Simulation summary

Formula, Space group, Method, ΔEf [eV per atom], experiment
CeRb2O3, C2/m, r²SCAN, -2.56, -
W2O3I4, C2/m, r2SCAN+D4, -1.16, -
W5N6, P6_3/mcm, r²SCAN, -0.35, -
SnPt7Ge2, I4/mmm, r²SCAN, -0.41, -
Tl2Pd4Ba, I4/mcm, r²SCAN, -0.44, -
In2ZnCu2S5, Cm, r2SCAN+rVV10, -0.69, -
Ga2Mg5La, Immm, r²SCAN, -0.30, -
orthorhombic Cu8GeS6, -, r²SCAN, -0.25, "formation enthalpy -425.9 kJ/mol (α, 298 K, EMF)"
Sc3O2N, Immm, r²SCAN, -2.90, -
Ag2SmGe2, I4/mmm, r²SCAN, -0.45, -
La2Te, I4/mmm, GGA-PBEsol, -1.09, -
CuZr2Sb3, P-4m2, GGA-PBEsol, -0.52, -
Ag3GeTe4, I-42m, r2SCAN+rVV10, -0.04, -
ordered HgTe0.25Se0.5S0.25, I-42m, r2SCAN+rVV10, -0.20, -
Ti3WC4, I4/mmm, r²SCAN, -0.79, -
Bi2CdSr, I4/mmm, r2SCAN+rVV10, -0.59, -
AlZnSbTe, R3m, HSEsol, -0.41, -
Nb2ZrH6, Immm, r2SCAN+rVV10, -0.40, -
CuMgGaTe3, Cm, r2SCAN+rVV10, -0.52, -
Heusler SnAg2Li, -, r²SCAN, -0.19, -
zinc fluorogermanate (ZnGeF6), R-3, r²SCAN, -2.65, -
Ta3HfC4, Cmmm, r²SCAN, -0.81, -
MnNi3Ge2, P21/m, r²SCAN, -0.27, -
NbTi5C3, C2/m, r2SCAN+rVV10, -0.72, -